Calculations on the band of the O-H stretch of weakly hydrogen-bonded OH bonded to In and Si (one mode per cell) at the reacting site before the step In-O-H* + HfCl4 → In-O-HfCl3* + HCl (earlier: InMe3 binds at O-H and loses Me as CH4, then H2O replaces the grafted group's Me with OH, releasing CH4 (twice)) on (101) surface of α-cristobalite SiO₂ with 4.9 Q³ silanols/nm² (A_cell = 1.6 nm²) with PBEsol (remark: such values missed their lab check in r2SCAN+rVV10) yield a band position (harmonic approximation) of 3124 cm⁻¹.